Computed values

With DFT (PBEsol), we obtain for the neutral gallium self-interstitial in ordered Ga0.4Al0.6As0.2Sb0.8 in Cm (30 atoms per supercell, pure elements as reference) (remark: doubtful) a defect formation enthalpy ΔHf of 1.50 eV.
Calculations on the neutral nitrogen self-interstitial in Mg3NF3 in Pm-3m (28 atoms per supercell, pure elements as reference) with SevenNet-l3i5 (machine-learned potential) yield a defect formation enthalpy ΔHf of 2.78 eV.
With PET-MAD-S 1.6 (machine-learned potential), we obtain for a neutral hafnium-site vacancy (next to 3 Se and 3 Te) in HfTaSe3Te in Pm (24 atoms per supercell, pure elements as reference) (remark: doubtful: it includes the strain energy of another functional's geometry) a defect formation enthalpy ΔHf of 3.82 eV.
Calculations on a neutral sulfur-site vacancy (site 2 of 3) in ordered ZrS1.5Se0.5 in P-3m1 (36 atoms per supercell, pure elements as reference) with PET-OMat-S+D3(BJ) (machine-learned potential) yield a defect formation enthalpy ΔHf of 3.27 eV.
With PET-OMat-S (machine-learned potential), we obtain for a neutral tellurium antisite on the sulfur site in ordered HfS0.5SeTe0.5 in P3m1 (+1.2% biaxial strain in the (0001) plane of the ordered structure, 24-atom supercell, referenced to the pure elements) (remark: doubtful: it includes the strain energy of another functional's geometry) a defect formation enthalpy ΔHf of 1.36 eV.
With DFT (PBEsol), we obtain for a neutral S vacancy in La2O2S in C2/m (under +1.2% of biaxial strain in the (10-10) plane, 30-atom cell, from the pure elements) a defect formation enthalpy ΔHf of 4.91 eV.
Calculations on a neutral selenium antisite on the sulfur site in ordered PbS0.5Se0.5 in P3m1 (36 atoms per supercell, pure elements as reference) with PET-OMAD-S (machine-learned potential) yield a defect formation enthalpy ΔHf of -0.02 eV.
Calculations on a neutral hafnium antisite on the zirconium site in ordered Hf0.5Zr0.5O2 in Pmn21 (24 atoms per supercell, pure elements as reference) with MACE-MPA-0 (machine-learned potential) yield a defect formation enthalpy ΔHf of -0.70 eV.
Calculations on a neutral bismuth-site vacancy in GeBiSbTe4 in R3m (28 atoms per supercell, pure elements as reference) with PET-MAD-S 1.6 (machine-learned potential) (remark: doubtful: it includes the strain energy of another functional's geometry) yield a defect formation enthalpy ΔHf of 1.66 eV.
With rev-vdW-DF2, we obtain for a neutral silicon antisite on the germanium site in ordered Sn0.5Ge0.25Si0.25O2 in Cmm2 (48 atoms per supercell, pure elements as reference) (remark: doubtful: it includes the strain energy of another functional's geometry) a defect formation enthalpy ΔHf of -2.79 eV.
Calculations on a neutral cerium-site vacancy in silver cerium yttrium selenide (Ag2CeYSe4) in C2/m (32 atoms per supercell, pure elements as reference) with MACE-MPA-0 (machine-learned potential) yield a defect formation enthalpy ΔHf of 3.58 eV.
With DFT (PBEsol), we obtain for a neutral oxygen-site vacancy (next to 1 Mg and 3 Zn) in ordered Mg0.25Cd0.25Zn0.5O in P3m1 (32 atoms per supercell, pure elements as reference) a defect formation enthalpy ΔHf of 4.47 eV.